{"compound": "magnesium titanium oxide (Mg3Ti4O8)", "space_group": "Immm", "method": "r2SCAN+U", "maximum spin polarization of the current over all directions [%]": 0.00, "maximum altermagnetic spin splitting [eV]": 0.05, "average altermagnetic spin splitting [eV]": 0.007, "altermagnetic (AM) stabilisation energy ΔE = min(E_non-AM) − min(E_AM) [meV per magnetic atom]": 25.4}